Simulation summary

Sn2GeTe6 (space group No. 164) by vdW-DF3-opt1 -> formation energy per atom -0.09 eV per atom